a single Cu adatom on Ru(0001) under 3% of biaxial tension was studied in transition-state theory on r²SCAN+rVV10 (remark: not checked against measurements; only a scale, as the barrier is under 3 kT), where its hop frequency per pathway in the easiest direction at 400 °C equals 1.5e+11 s⁻¹. The reaction Hf(NMe2)4 → Hf(NMe2)3* + NMe2* (Hf(NMe2)4 = tetrakis(dimethylamido)hafnium) at a full inhibitor layer of ethanol (bound by EtOH + OH* → C2H5O* + H2O; 5.6 per nm²), less one molecule per cell, on Cu2O(100) with 5.6 bridging OH/nm² (model of native copper oxide) (1.43 nm² cell) was studied in optB88-vdW//r²SCAN+rVV10 (remark: not checked against measurements; other bonds change too), where its reaction energy from the separated reactants to the adsorbed products equals 0.42 eV.